Au₄In₇Sb (space group P4̄3m, no. 215) was studied in PBEsol, where its formation energy equals -0.22 eV atom⁻¹.
Within LDA, Cs4Au2SbP (space group Amm2) is found to have a formation energy of -0.56 eV atom⁻¹.
Rb₃AlGa₂Bi₃H₃ (space group R3, no. 146) was studied in PBEsol, where its formation energy equals -0.26 eV atom⁻¹.
Within TM, CuPtAgAl (space group F-43m) is found to have a formation energy of -0.27 eV atom⁻¹.
Within MS2, TaPtCuAl (space group F4̄3m, no. 216) (remark: doubtful: it includes the strain energy of another functional's geometry) is found to have a formation energy of -0.42 eV atom⁻¹.
LaPd₄Zn₂ (space group I4/mmm, no. 139) was studied in r²SCAN+rVV10, where its formation energy equals -0.66 eV atom⁻¹.
Within HSE06, InAl₂B₂As₅ (space group Imm2, no. 44) is found to have a formation energy of -0.18 eV atom⁻¹.
Within PBEsol, ScPdAgZn (space group F4̄3m, no. 216) is found to have a formation energy of -0.50 eV atom⁻¹.
Within r2SCAN, Sn2Ge2STe3 (space group R3m) is found to have a formation energy of -0.17 eV atom⁻¹.
Within RPA@r²SCAN, LiNbO3-type ZnSnO3 (space group R3c) is found to have a formation energy of -1.83 eV atom⁻¹.
BaAu2Cu3 (space group P6/mmm) was studied in r2SCAN, where its formation energy equals -0.24 eV atom⁻¹.
Within r2SCAN, LaAuAgGe₂ (space group I4̄m2, no. 119) is found to have a formation energy of -0.59 eV atom⁻¹.
BaAu2Sn (space group R-3m) was studied in rev-vdW-DF2, where its formation energy equals -0.53 eV atom⁻¹.
Sb₄SeTe₅ (space group R3̄m, no. 166) was studied in r²SCAN+rVV10, where its formation energy equals -0.16 eV atom⁻¹.
Mg₂CdZnTe₄ (space group I4̄2m, no. 121) was studied in PBEsol, where its formation energy equals -0.60 eV atom⁻¹.
InGaPAs (space group P3m1) was studied in PBEsol, where its formation energy equals -0.23 eV atom⁻¹.
Ge2SSe2Te (space group P3m1) was studied in SCAN+rVV10, where its formation energy equals -0.09 eV atom⁻¹.
Ga3PBi2 (space group P3m1) was studied in PBEsol, where its formation energy equals 0.01 eV atom⁻¹.
Within HSE06, LaIrGe (space group I4₁md, no. 109) (remark: doubtful: it includes the strain energy of another functional's geometry) is found to have a formation energy of -0.95 eV atom⁻¹.
TaCo2B4 (space group Immm) was studied in r2SCAN, where its formation energy equals -0.48 eV atom⁻¹.
Within PET-OMAD-S (machine-learned potential), Hf₃Se₂ (space group I4/mmm, no. 139) (remark: doubtful: it includes the strain energy of another functional's geometry) is found to have a formation energy of -0.97 eV atom⁻¹.
Within TM, Cu₄Zn₂Si₂Se₅S₃ (space group P1, no. 1) (remark: doubtful: it includes the strain energy of another functional's geometry) is found to have a formation energy of -0.39 eV atom⁻¹.
NbPtNi₄ (space group F4̄3m, no. 216) was studied in HSE06, where its formation energy equals -0.27 eV atom⁻¹.
TaPt₂ (space group Cmcm, no. 63) was studied in r2SCAN, where its formation energy equals -0.81 eV atom⁻¹.